{"formula": "amorphous InGaZnO4 quenched at 3 K/ps", "case": "H atom (neighbours Ga at 1.52 Å (which has 3 O), Zn at 2.18 Å (4 O); nearest O at 2.04 and 2.60 Å) at an O vacancy holding one H (charge -1; as H on metal; the missing O was bonded to 1 In, 1 Ga and 2 Zn; nearest metals Ga at 1.2 Å, Ga at 1.7 Å, Ga at 2.8 Å, Zn at 3.0 Å and In at 3.3 Å)", "xc": "LAK on r2SCAN geometries", "remark": "such values missed their lab check, which had only other elements; a learned potential made the glass; it may ionize in a larger cell; metals trap two of the electrons, and in HSE06 such forms are almost never as stable as charge +1", "²H C_Q [MHz]": 0.082, "η (EFG)": 0.12}